Calculated properties

According to r2SCAN, OsSmBa2O6 in Fm-3m has a mass per unit volume of 7.77 g/cm³.
According to r2SCAN, RhO5S in C2/c has a mass per unit volume of 4.48 g/cm³.
At the r2SCAN level, GaFe2 in P-62m (remark: elastically unstable) shows a mass per unit volume of 7.99 g/cm³.
According to r2SCAN, Ga2Pt4MnMg in C2/m (remark: elastically unstable) has a mass per unit volume of 13.9 g/cm³.
At the r2SCAN level, PdCaGeO5 in C2/c (remark: elastically unstable) shows a mass per unit volume of 5.16 g/cm³.
At the r2SCAN level, Sn4CuPd3Sr2 in P-4m2 shows a mass per unit volume of 7.45 g/cm³.
At the r2SCAN level, CaRhF5 in C2/c shows a mass per unit volume of 3.82 g/cm³.
According to r2SCAN, ZnGa8Al6 in P-3 has a mass per unit volume of 4.82 g/cm³.
According to r2SCAN, InCo2Np2 in P4/mbm has a mass per unit volume of 12.1 g/cm³.